r2SCAN+rVV10 gives IrRhS3 in R-3, No. 148 a density of 8.01 g/cm³, an energy above competing phases of 3 meV/atom and a cohesive energy of 5.11 eV/atom.
PBEsol gives IrLi in P-6m2, No. 187 a density of 12.59 g/cm³, an energy above competing phases of 9 meV/atom and a states at Fermi level of 0.55 per eV per atom.
r²SCAN gives Al4HfMgN6 in Cm, No. 8 a density of 4.78 g/cm³, an energy above competing phases of 91 meV/atom and a cohesive energy of 5.82 eV/atom.
r2SCAN+U predicts that BiNiO4 in I4_1md, No. 109 has a density of 7.82 g/cm³ and an energy above competing phases of 97 meV/atom.
r2SCAN+rVV10 gives PtSSn in Pca2_1, No. 29 a density of 9.94 g/cm³, an energy above competing phases of -114 meV/atom and a cohesive energy of 4.90 eV/atom. In the lab, PtSSn (orthorhombic) shows a density of 10.06 g/cm³ (X-ray density).
r²SCAN gives CoMn2 in I4/mmm, No. 139 a density of 7.44 g/cm³, an energy above competing phases of -81 meV/atom, a cohesive energy of 3.94 eV/atom and a states at Fermi level of 0.15 per eV per atom.
r²SCAN predicts that C2HfN5NdSi4 in Cc, No. 9 has a density of 5.90 g/cm³ and an energy above competing phases of 43 meV/atom.
rev-vdW-DF2 predicts that SrCaSbBr in R3m has a density of 4.07 g/cm³ and an energy above competing phases of 65 meV/atom.
r2SCAN+rVV10 gives CsTlSn2S3 in C2 a density of 5.16 g/cm³, an energy above competing phases of 28 meV/atom and a cohesive energy of 3.47 eV/atom.
r²SCAN gives CoAl4 in Cmmm a density of 3.71 g/cm³, an energy above competing phases of 72 meV/atom, a cohesive energy of 4.05 eV/atom and a states at Fermi level of 0.20 per eV per atom.
r2SCAN+rVV10 gives h-BN a density of 2.33 g/cm³, an energy above competing phases of -1229 meV/atom and a cohesive energy of 6.96 eV/atom. Measurements on it find a density of 2.25 g/cm³ (layered, graphite-like) and a cohesive energy of 6.6 eV per atom (hexagonal).
r²SCAN gives AsBO3 in Fdd2, No. 43 a density of 3.36 g/cm³ and a cohesive energy of 5.40 eV/atom.
r²SCAN predicts that Hg4Pt in Im-3m, No. 229 has a density of 13.38 g/cm³, an energy above competing phases of -88 meV/atom, a cohesive energy of 1.65 eV/atom and a states at Fermi level of 0.21 per eV per atom.
r2SCAN+rVV10 gives AuKRbSb in Pmmn, No. 59 a density of 5.30 g/cm³, an energy above competing phases of 6 meV/atom and a cohesive energy of 2.67 eV/atom.
r2SCAN+rVV10 gives CaBi2 in I41/amd a density of 8.28 g/cm³, an energy above competing phases of 12 meV/atom, a cohesive energy of 3.05 eV/atom and a states at Fermi level of 0.29 per eV per atom.
r²SCAN predicts that Be2GeS4 in I-4, No. 82 has a density of 2.97 g/cm³, an energy above competing phases of 45 meV/atom and a cohesive energy of 4.15 eV/atom.